Simulation summary

Formula	Symmetry	Case	Theory	Remark	Result	experimental value
Ca3Cr2O7	I4/mmm	-	r2SCAN meta-GGA	not the ground state	electronic DOS in a window of about ±0.4 eV centered on the Fermi energy 0.370 states/eV per atom; spin polarization ratio near the Fermi energy 99.77 %; highest spin moment of any atom 1.718 μB	-
HfTa3Nb4	#139	-	DFT (PBEsol)	-	electronic DOS in a window of about ±0.4 eV centered on the Fermi energy 1.437 states/eV per atom; energy relative to the P4/mmm ordering 1.262 meV per atom	-
CaV4O10	#25	spins ferromagnetic	DFT (PBEsol)	-	electronic DOS in a window of about ±0.4 eV centered on the Fermi energy 0.269 states/eV per atom; spin polarization ratio near the Fermi energy 77.10 %; highest spin moment of any atom 0.650 μB	-
Mg5Ag6Al	#71	-	HISS	-	electronic DOS in a window of about ±0.4 eV centered on the Fermi energy 0.228 states/eV per atom	-
UNi2B2C	I4/mmm	-	r2SCAN meta-GGA	-	electronic DOS in a window of about ±0.4 eV centered on the Fermi energy 0.797 states/eV per atom; highest spin moment of any atom 1.960 μB	-
UPd2Si2	#139	+2.4% biaxial strain in the (001) plane	LDA+SOC	-	electronic DOS in a window of about ±0.4 eV centered on the Fermi energy 1.415 states/eV per atom; highest spin moment of any atom 1.440 μB; max. abs. orbital moment on a single atom 2.546 μB	unstrained UPd2Si2 (ThCr2Si2 type, I4/mmm): ordered moment 2 μB (for U)
Ru6CuRhAl16	#12	+1% biaxial strain in the (001) plane	DFT (PBEsol)	-	electronic DOS in a window of about ±0.4 eV centered on the Fermi energy 0.270 states/eV per atom; strain energy 2.001 meV per atom; avg. in-plane stress (+ = tension) 2.410 GPa	-
Bi2GaSbTe6	#6	Pm order with 30% unlike pairs	r2SCAN meta-GGA	-	electronic DOS in a window of about ±0.4 eV centered on the Fermi energy 0.167 states/eV per atom	-
W17O47	P2/m	-	PBEsol+SOC	-	electronic DOS in a window of about ±0.4 eV centered on the Fermi energy 0.214 states/eV per atom	-
Pb4GeSi7	P3m1	at 4 GPa	DFT-LDA	doubtful: the cell's symmetry or starting geometry may have kept it from a lower structure	electronic DOS in a window of about ±0.4 eV centered on the Fermi energy 0.427 states/eV per atom	-
Ni3Cu6Sn2Bi	#156	-	r2SCAN meta-GGA	-	electronic DOS in a window of about ±0.4 eV centered on the Fermi energy 0.386 states/eV per atom	-
Mn3Zn11	Immm	-2% biaxial strain in the (001) plane	optPBE-vdW	-	electronic DOS in a window of about ±0.4 eV centered on the Fermi energy 0.516 states/eV per atom; spin polarization ratio near the Fermi energy -26.47 %; highest spin moment of any atom 3.096 μB	-
Ti2Nb4Mo8AlAg	#12	-	DFT (PBEsol)	-	electronic DOS in a window of about ±0.4 eV centered on the Fermi energy 0.973 states/eV per atom	-
Rh2AlIn	#164	-	DFT-LDA	-	electronic DOS in a window of about ±0.4 eV centered on the Fermi energy 0.425 states/eV per atom	-
ZrMn2Zn3	#123	-	r2SCAN meta-GGA	-	electronic DOS in a window of about ±0.4 eV centered on the Fermi energy 0.486 states/eV per atom; highest spin moment of any atom 3.657 μB	-
C4H9As7	#11	-	rVV10	-	electronic DOS in a window of about ±0.4 eV centered on the Fermi energy 0.154 states/eV per atom	-